Simulation summary

Mg on Hf's site next to interstitial H in HfZrO4 in Pc (net spin 1 μB at charge -2 and 0 μB at charge -3) was studied in r²SCAN (remark: one charge is never the lowest (negative U); the pair isn't bound at some charges; from an extrapolated curve; such values missed their lab check), where its relaxation energy (charge -3, from the geometry of charge -2) equals 2.79 eV. A Ga atom (bonded to 6 O; 3.88 Å from the defect) at an O vacancy holding two H (charge 0; as two H on metals; the missing O was bonded to 4 In; nearest metals In at 2.2 Å, In at 2.2 Å, In at 2.2 Å, In at 2.4 Å and In at 3.7 Å) in amorphous InGaO_x (In/Ga = 3/1) was studied in HSE06 on r2SCAN geometries (remark: such values missed their lab check; a learned potential made the glass), where its quadrupole coupling C_Q of ⁷¹Ga equals 13.4 MHz. The reaction NH3(g) → N(surface) + 3/2 H2(g) on initially bare Ru(10-10), after adsorbing 8.7 N per nm² (0.92 nm² cell) was studied in RPBE//r2SCAN+rVV10 (remark: r2SCAN+rVV10 missed its lab check; r2SCAN+rVV10's magnetism here may be an artefact), where its mean reaction energy (from zero up to this coverage) equals 0.64 eV. Within PBEsol, a rock-salt CaO supercell with 2 of its 16 Ca atoms replaced by Be (one quasi-random cell, stress-free, space group P-1, pseudocubic axes a ≤ b ≤ c) (remark: the same calculation in PBEsol on the r2SCAN+rVV10 structure missed its lab check) is found to have an optical permittivity along a of 3.69, an optical permittivity along b of 3.70 and an optical permittivity along c of 3.69. anatase TiO2 (I41/amd) with a 3.12% Ge fraction on the Ti sublattice (9.1×10²⁰ cm⁻³) (periodic array of neutral dopants, at the undoped r2SCAN lattice, no spin-orbit coupling) was studied in TASK on r2SCAN geometries (remark: not checked against measurements), where its shift of the valence band edge on doping (aligned at the host's cores) equals 0.004 eV, its spectral weight kept by the valence band edge equals 99 %, its share of the valence band edge on Ge equals 0.0 %, its shift of the conduction band edge on doping (aligned at the host's cores) equals 0.042 eV, its spectral weight kept by the conduction band edge equals 94 % and its share of the conduction band edge on Ge equals 0.0 %. Bi at the Σ3 (111)[1-10] symmetric tilt grain boundary in bcc Mo (most stable site, one solute atom per 0.69 nm²) was studied in r²SCAN, where its shortest Bi-Mo distance from the solute equals 2.87 Å, its Bader charge of the Bi solute equals -0.31 e and its Voronoi volume of the Bi solute equals 19.6 Å³. Within LDA on r2SCAN+rVV10 geometries, an isolated slab with 6 metal-atom layers built from bulk ferroelectric Pca21 HfO2 in the (001) orientation (polar axis c, with 1 HF taken up on each face per 26 Å² cell, faces named by its polarization as cut) (remark: not checked against measurements; the film left that phase as it relaxed, and what it became depends on the search; rough, as the bare film leaves this phase) is found to have an energy change from the bare film (per HF taken up, negative if favorable) of -2.787 eV. Cr replacing B in c-boron nitride (net spin 2 μB at charge +1 and 3 μB at charge 0) was studied in HSE06, where its mass-weighted displacement ΔQ between the charge states (+1/0) equals 1.00 amu^½ Å and its largest displacement of an atom between the charge states (+1/0) equals 0.11 Å. the reaction Co(tmeda)Cl2* → CoCl2* + tmeda* on Co/Si-terminated CoSi(100) precovered with 10.2 H per nm² (1.56 nm² cell, tmeda: tetramethylethylenediamine) was studied in harmonic transition-state theory on optB88-vdW//rev-vdW-DF2 (remark: the same calculation in rev-vdW-DF2 missed its lab check on clean surfaces' barriers; the barrier may be too high, as the path starts above the reactants' lowest state; only an estimate, as no saddle converged; may be too fast, as any rise to the separated fragments isn't counted), where its log10 of the forward rate constant in s⁻¹ (200 °C) equals 7.9, its log10 of the forward rate constant in s⁻¹ (300 °C) equals 9.4, its log10 of the forward rate constant in s⁻¹ (400 °C) equals 10.4 and its log10 of the reaction probability per collision from the gas (300 °C, if the layer doesn't block it) equals -0.8. Within r2SCAN ΔSCF on r2SCAN+rVV10 geometries, a Si atom (in SiH2; bonded to 2 H, and to 2 O of the surface) of the adsorbed product of the step O-H* + O-SiH2Cl* → (O)2SiH2* + HCl (earlier: SiH2Cl2 binds at O-H and loses Cl as HCl) on Si(100)-(2×1) with every dimer capped by one OH and one H, the OH groups aligned on one side of the row (coverage 0.85 per nm²) (remark: its lab check passed, but had no case like this; the surface is metastable, as it has a lower form; the product may have lower forms) is found to have a core-level Si 2p3/2 binding energy (from the vacuum level of the adsorbate-free surface, calibrated to one measured line) of 106.40 eV, a core-level Si 2p3/2 binding-energy shift (relative to the substrate's own line) of 2.83 eV, an initial-state part of the Si 2p3/2 shift (relative to the substrate's own line) of 0.82 eV and a final-state (screening) part of the Si 2p3/2 shift (relative to the substrate's own line) of 2.01 eV. An N atom (bonded to 2 H and C, and to Ga of the surface; donating an H bond to O) of intact adsorbed aniline on bare (010) face of beta-Ga2O3 (coverage 0.73 per nm²) was studied in r2SCAN ΔSCF on r2SCAN+rVV10 geometries (remark: not checked against measurements; the surface is metastable, as it has a lower form), where its core-level N 1s binding-energy shift (relative to N bonded to 2 H and C in gaseous aniline) equals 0.88 eV, its initial-state part of the N 1s shift (relative to N bonded to 2 H and C in gaseous aniline) equals 2.42 eV and its final-state (screening) part of the N 1s shift (relative to N bonded to 2 H and C in gaseous aniline) equals -1.54 eV. Within RPBE, C2H4 on W(110) precovered with 0.5 ML O in threefold hollow sites, (2×1) cell (coverage 0.88 per nm², intact) (remark: not checked against measurements) is found to have an adsorption energy (negative if bound) of -0.38 eV. Hf(NMe2)4 adsorbed on hydroxylated monoclinic ZrO2(001), with 7.5 bridging OH per nm² (coverage 0.93 per nm², intact) was studied in ωB97M-V//r2SCAN+rVV10 (remark: not checked against measurements; at best metastable, as a reacted form is lower in r2SCAN+rVV10), where its adsorption energy (negative if bound) equals -2.63 eV. Nb on Ga's site in zinc-blende GaAs in F-43m (net spin 1 μB at charge +1 and 2 μB at charge 0) was studied in r2SCAN + one-dimensional multiphonon theory with HSE06 coupling (remark: other routes probably dominate; such values missed their lab check badly, and real capture can be far faster), where its direct multiphonon capture cross-section at 300 K (hole capture at charge 0) equals 6.9e-18 cm². Within DD-RSH-CAM, vanadium replacing Mg in ordered Mg0.75Cd0.25Te in P-43m, #215 (an ordered alloy) (remark: this method missed its lab check on levels) is found to have an emission width at 300 K (electron capture at charge +1) of 0.35 eV. Within HSE06, a vacant Si site near the boundary between Si3N4 and a Si(111) substrate (0.7 Å into the Si from interface 1, at a site bonded to 1 N + 3 Si) (remark: one site in one model; one charge is only metastable; a nearby site is lower; a lower state of another sort isn't counted; this method missed its lab check) is found to have a transition level above valence band of Si (-1/-2) of 1.30 eV, a transition level below conduction band of Si (-1/-2) of -0.18 eV, a transition level above valence band of amorphous Si3N4 (-1/-2) of 2.79 eV and a transition level below conduction band of amorphous Si3N4 (-1/-2) of 1.65 eV.